Au2Cu (space group I4/mmm), (001) surface, 17.2 Å film by HSE06 (remark: doubtful: it includes the strain energy of another functional's geometry) -> surface energy 0.8 J m-2
YNiAlGa (space group Cmc2<sub>1</sub>) by PBEsol -> average volume per atom 17 Å³ per atom
SnSi3 (space group Pm), neutral Sn vacancy (site 1 of 3), 24-atom cell by HSE06 -> near-Fermi-level density of states (DOS, window half-width ≈ 0.4 eV) 0.128 states/eV per atom
VW<sub>5</sub>Mo<sub>6</sub> (space group Immm), (001) surface plane, 13.3-Å-thick slab by HSE06 -> near-Fermi-level density of states (DOS, window half-width ≈ 0.2 eV) 0.496 states/eV per atom